First-principles data

Ca8Ag2In (Cm) by r2SCAN → bulk resistivity times mean free path along the axis where the product is largest 37.9 ×10⁻¹⁶ Ω m²
Zn₄AsPI₂ (#82) by r²SCAN+rVV10 → energy spacing of the two uppermost valence bands 0.00 eV
Hf₃TaMn₈ (#1) by r2SCAN → density of states at the Fermi level 0.70 per eV per atom
Y2Ni12Si7 (P-6) by r2SCAN → density of states at the Fermi level 0.41 per eV per atom